## zirconium telluride Zr₃Te₄ [#166]
PBE results
remark: doubtful: it includes the strain energy of another functional's geometry
formation enthalpy: -0.64 eV/atom